In2AlSb3 (P-3m1) | vdW-DF-C09 (remark: doubtful: it includes the strain energy of another functional's geometry) | E_form 0.0 eV per atom